Calculated properties

1. BiSbSe<sub>3</sub>, two-dimensional structure: PBEsol EA 5.07 eV
2. NiCoV<sub>2</sub>Si<sub>2</sub> [#160]: PET-OMat-S (machine-learned potential) lowest q = 0 optical phonon frequency ν<sub>opt</sub> (minus sign if imaginary) 152.8 1/cm
3. Si<sub>3</sub>C<sub>2</sub> [#160], -3% biaxial strain parallel to (0001): GFN1-xTB (tight binding) calculated VBM–CBM gap 0.00 eV
4. CoMnGe [#194], +2% biaxial strain parallel to (0001): LDA net magnetization 1.05 Bohr magnetons per atom; vs observed: unstrained CoMnGe (Ni2In type, P63/mmc): saturation moment per atom 0.92 μB (approximate)
5. ZrI5 [Cmcm]: HSE03 calculated VBM–CBM gap 0.00 eV
6. Ta<sub>2</sub>La<sub>3</sub>N<sub>3</sub>O<sub>4</sub> [#119]: PW91 (remark: doubtful: it includes the strain energy of another functional's geometry) formation enthalpy -2.38 eV/atom
7. In<sub>4</sub>ZnGeN<sub>6</sub> [#8]: PBE atomic volume 14.5 Å³/atom
8. Mg5Zn2O7 [R-3m], +1.5% uniaxial strain along [11-20]: rigid-ion Morse (force field) atomic volume 9.5 Å³/atom